First-principles data

Formula, Theory, Remark, Em of the substitutional Ti–Mo vacancy pair along [-111] [eV], Em of the substitutional Ti–Mo vacancy pair along [2-57] [eV], Diffusion barrier of the Ti interstitial or interstitialcy along [-111] [eV], Diffusion barrier of the Ti interstitial or interstitialcy along [2-57] [eV]
Ti diffusion along the Mo Σ13(431)[-111] symmetric tilt GB (bcc), GGA-PBEsol, the same calculation in r2SCAN missed its lab check, 1.40, 1.47, 1.01, 1.22